Formula & System & Method & Remark & Transition level above valence band of amorphous Hf0.5Zr0.5O2 (+1/0) [eV] \\
\hline
near-interfacial V_O defect with one H atom added, a-Hf$_{0.5}$Zr$_{0.5}$O$_2$ on a-SiO$_2$ & 0.3 Å into the amorphous Hf0.5Zr0.5O2 from interface 1 & hybrid DFT (HSE06) & one site in one model; a metastable level; this method missed its lab check & 4.59 \\